DFT results

Q: What does r2SCAN give for rhombohedral O7SrTe2Zn2 (R32, No. 155)?
A: The formation energy is -1.6 eV/atom.

Q: What does r2SCAN+rVV10 give for Mg5O3Se2 (P-42m)?
A: The formation energy is -2.3 eV/atom.

Task: estimate the r2SCAN result for monoclinic Al2BN3 (P2_1, No. 4) (treated as non-magnetic).
Answer: formation energy -1.5 eV/atom

Q: What does r2SCAN give for tetragonal Ge2IrO6 (P-42_1m, No. 113)?
A: The formation energy is -1.5 eV/atom.

Task: estimate the r2SCAN result for orthorhombic CuIn3Si2 (Cmcm, No. 63).
Answer: formation energy 0.0 eV/atom

Q: What does r2SCAN+rVV10 give for hexagonal Mo3RbSe3 (P6_3/m, No. 176)?
A: The formation energy is -0.8 eV/atom.

Q: What does r2SCAN give for Sr3GaO2 (C2/m)?
A: The formation energy is -2.1 eV/atom.

Task: estimate the r2SCAN result for monoclinic Al4B2Mo3 (P2_1/m, No. 11).
Answer: formation energy -0.3 eV/atom

Q: What does r2SCAN+U+rVV10 give for triclinic BiLa2NiO6 (P-1, No. 2)?
A: The formation energy is -2.5 eV/atom.

Task: estimate the r2SCAN result for tetragonal FeGaMg (I4/mmm, No. 139).
Answer: formation energy 0.1 eV/atom

Q: What does r2SCAN give for rhombohedral ordered Sc0.6In0.4N (R-3m, No. 166)?
A: The formation energy is -1.2 eV/atom.

Task: estimate the r2SCAN+rVV10 result for DyAl2PBr6 (P3).
Answer: formation energy -1.4 eV/atom

Task: estimate the r2SCAN+U result for trigonal AlCo2LaO5 (P3, No. 143).
Answer: formation energy -2.5 eV/atom

Q: What does r2SCAN give for Zr4TaB2 (P63/mmc)?
A: The formation energy is -0.4 eV/atom.

Task: estimate the r2SCAN result for tetragonal BaMn2As2 (barium manganese arsenide) (I4/mmm, No. 139).
Answer: formation energy -1.0 eV/atom

Q: What does r2SCAN+rVV10 give for triclinic CrMn2S6Sb (P-1, No. 2)?
A: The formation energy is -0.7 eV/atom.

Task: estimate the r2SCAN result for cubic Mn2NbSi (Fm-3m, No. 225).
Answer: formation energy -0.2 eV/atom

Task: estimate the r2SCAN result for monoclinic Ga2GeO5 (P2_1/c, No. 14) (treated as non-magnetic).
Answer: formation energy -2.0 eV/atom

Task: estimate the r2SCAN+U result for triclinic Bi3Mn4O14 (P1, No. 1).
Answer: formation energy -1.1 eV/atom

Q: What does r2SCAN give for triclinic F5MgPt (P1, No. 1)?
A: The formation energy is -2.3 eV/atom.

Q: What does r2SCAN give for BaAgNiMn3F11 (R3c)?
A: The formation energy is -2.8 eV/atom.

Task: estimate the PBEsol result for cubic AgC2GaSc6 (Fm-3m, No. 225).
Answer: formation energy -0.5 eV/atom

Task: estimate the r2SCAN result for AlTi2N3 (R3m).
Answer: formation energy -1.8 eV/atom

Task: estimate the HSE06 result for MgCdSi2As4 (I-4).
Answer: formation energy -0.3 eV/atom